First-principles data

formula & symmetry & case & theory & remark & specific surface energy [J m-2] \\
\hline
hexagonal ZrNb$_{6}$Al$_{5}$ (21$\bar{3}$0) & P6/mmm & - & r2SCAN & - & 2.06 \\
α-CoV$_{2}$O$_{6}$ (20$\bar{1}$) & - & - & r2SCAN+U+rVV10 & - & 1.11 \\
orthorhombic Ac$_{3}$GeS$_{2}$ (010) & Pmma & - & r2SCAN & - & 0.61 \\
orthorhombic La$_{6}$Cu$_{5}$Sb$_{8}$ (110) & P222$_{1}$ & - & r2SCAN & - & 0.94 \\
AcTaO4 & Pnma & (001) surface & r2SCAN+rVV10 & - & 0.79 \\
rhombohedral Ca$_{2}$Fe$_{6}$O$_{11}$ (0001) & R32 & - & r2SCAN+U & - & 1.13 \\
orthorhombic SrNb$_{2}$Se$_{4}$ (010) & Pbcm & - & r2SCAN+rVV10 & may be polar & 1.12 \\
orthorhombic Ba$_{2}$BiNbO$_{6}$ (010) & Cmc2$_{1}$ & - & r2SCAN & - & 0.48 \\
cubic Mo$_{3}$Pd$_{25}$In$_{4}$ (110) & Pm$\bar{3}$m & - & r2SCAN & - & 1.75 \\
orthorhombic WReCo$_{2}$P$_{2}$ (120) & Pmn2$_{1}$ & - & r2SCAN & - & 1.94 \\
NaSnN & P63mc & (10-12) surface & r2SCAN+rVV10 & may be polar & 1.08 \\
Sr6Cd2As2S5 & R-3m & (0001) surface & r2SCAN+rVV10 & - & 0.68 \\
Ti2TcFe & R-3m & (11-20) surface & r2SCAN & - & 2.53 \\
monoclinic AlHfF$_{7}$ (010) & P2$_{1}$/c & - & r2SCAN & - & 0.86 \\
hexagonal CsXe$_{34}$I (30$\bar{3}$2) & P$\bar{6}$m2 & - & r2SCAN+rVV10 & perhaps lowered by a distortion & 0.08 \\
rhombohedral La$_{2}$Ni$_{2}$S (01$\bar{1}$5) & R$\bar{3}$m & - & r2SCAN & - & 0.85 \\
LiCuZnTe2 & Cm & (20-1) surface & r2SCAN & may be polar & 0.24 \\
rhombohedral TiVO$_{3}$ (10$\bar{1}$4) & R3c & - & r2SCAN+U & - & 1.65 \\
orthorhombic Ca$_{6}$Au$_{5}$ (011) & Immm & - & r2SCAN & - & 0.71 \\
orthorhombic V$_{4}$Mo$_{3}$Tc (100) & Pmmm & - & r2SCAN & - & 2.96 \\
La4O4N & R-3m & (10-17) surface & r2SCAN+rVV10 & - & 0.94 \\
monoclinic Sr$_{2}$YPaO$_{6}$ (110) & P2$_{1}$/c & - & r2SCAN & - & 1.08 \\
hexagonal RaNbO$_{3}$ (10$\bar{1}$2) & P6$_{3}$/mmc & - & r2SCAN+rVV10 & - & 1.41 \\
tetragonal Mg$_{27}$Cd$_{8}$SiTe$_{36}$ (100) & P$\bar{4}$m2 & - & r2SCAN & - & 0.32 \\
monoclinic LaTa$_{3}$O$_{9}$ (102) & P2$_{1}$/m & - & r2SCAN & - & 1.00 \\
tetragonal SnGe$_{9}$ (121) & I$\bar{4}$ & - & r2SCAN+rVV10 & - & 1.22 \\
tetragonal LiCuO$_{2}$ (001) & P$\bar{4}$m2 & - & r2SCAN+U & - & 0.16 \\
orthorhombic Cu$_{2}$GeTe$_{2}$S (101) & Imm2 & - & r2SCAN & - & 0.28 \\
monoclinic W$_{4}$Ni$_{5}$Pt$_{3}$ (13$\bar{1}$) & P2 & without spin polarization & r2SCAN & - & 2.71 \\
post-titanite CaGe$_{2}$O$_{5}$ (201) & - & terminated at a different atomic plane & r2SCAN & - & 1.19 \\
rhombohedral KGd(CO$_{3}$)$_{2}$ (01$\bar{1}$2) & R$\bar{3}$ & - & r2SCAN & - & 0.39 \\
triclinic Sr$_{16}$Ge$_{3}$As$_{2}$Te$_{7}$ (100) & P1 & - & r2SCAN+rVV10 & may be polar & 0.62 \\